First-principles data

Calculations on decomposition of adsorbed CCCHCHCC to adsorbed CCHCHCC and adsorbed atomic carbon on the Ir(100) surface with harmonic transition-state theory on RPBE//rev-vdW-DF2 yield a log₁₀ of the forward rate constant k_f (s⁻¹) at 200 °C of -1.4, a log₁₀ of the forward rate constant k_f (s⁻¹) at 300 °C of 1.1, a log₁₀ of the forward rate constant k_f (s⁻¹) at 400 °C of 2.9 and a log10 of the site-normalized backward rate constant in s⁻¹ at unit coverages, 300 °C of 0.5.

Calculations on CNH(a) → CN(a) + H(a) on the Al-terminated (100) face of NiAl with harmonic transition-state theory on RPBE//rev-vdW-DF2 yield a log₁₀ of the forward rate constant k_f (s⁻¹) at 200 °C of -1.3, a log₁₀ of the forward rate constant k_f (s⁻¹) at 300 °C of 1.4, a log₁₀ of the forward rate constant k_f (s⁻¹) at 400 °C of 3.2 and a log10 of the site-normalized backward rate constant in s⁻¹ at unit coverages, 300 °C of 1.0.

With harmonic transition-state theory on r2SCAN+rVV10//rev-vdW-DF2, we obtain for the elementary step Rh(CH2CHCH2)(CO)2* → Rh(CH2CHCH2)(CO)* + CO* on Rh(111) in the presence of 7.9 preadsorbed CO per nm² (1.01 nm² cell) (remark: the same calculation in rev-vdW-DF2 missed its lab check on clean surfaces' barriers; the slab's lower magnetic state isn't used; may be too fast, as any rise to the separated fragments isn't counted) a log₁₀ of the forward rate constant k_f (s⁻¹) at 200 °C of 9.3, a log₁₀ of the forward rate constant k_f (s⁻¹) at 300 °C of 9.9, a log₁₀ of the forward rate constant k_f (s⁻¹) at 400 °C of 10.4 and a decadic logarithm of the reactive sticking coefficient at 300 °C in the absence of blocking by the layer of 0.0.

Calculations on the loss of one F atom from adsorbed MoF5 to the Mo(110) surface, leaving MoF4* and F*, at an oxygen precoverage of 10.7 atoms per nm² (1.12 nm² cell) with harmonic transition-state theory on optB88-vdW//rev-vdW-DF2 (remark: the same calculation in rev-vdW-DF2 missed its lab check on clean surfaces' barriers; the layer rearranges into a higher form than its reference, and a lower one may exist; an adsorbed state may be short-lived; it may split as it lands; the layer has a lower arrangement that the search missed; the barrier may be too high, as the path starts above the reactants' lowest state; may be too fast, as any rise to the separated fragments isn't counted) yield a log₁₀ of the forward rate constant k_f (s⁻¹) at 200 °C of 1.7, a log₁₀ of the forward rate constant k_f (s⁻¹) at 300 °C of 3.6 and a log₁₀ of the forward rate constant k_f (s⁻¹) at 400 °C of 4.9.

Calculations on the reaction Hf(N(CH3)2)(NH2)(Cp)* → Hf(HN(CH3)2)Cp(NH)* on Hf/N-terminated HfN(100) with harmonic transition-state theory on optB88-vdW//rev-vdW-DF2 (remark: the same calculation in rev-vdW-DF2 missed its lab check on barriers) yield a log₁₀ of the forward rate constant k_f (s⁻¹) at 200 °C of -7.8, a log₁₀ of the forward rate constant k_f (s⁻¹) at 300 °C of -4.1, a log₁₀ of the forward rate constant k_f (s⁻¹) at 400 °C of -1.5 and a lg(k_rev/s⁻¹) at 300 °C of 7.6.

Calculations on the reaction HI* → H* + I* on Ru(0001) precovered with 1.9 (EtCp) per nm² (1.59 nm² cell) with harmonic transition-state theory on RPBE//rev-vdW-DF2 (remark: the reactant is unbound in this method, so this means little) yield a log₁₀ of the forward rate constant k_f (s⁻¹) at 200 °C of 8.2, a log₁₀ of the forward rate constant k_f (s⁻¹) at 300 °C of 9.0 and a log₁₀ of the forward rate constant k_f (s⁻¹) at 400 °C of 9.6.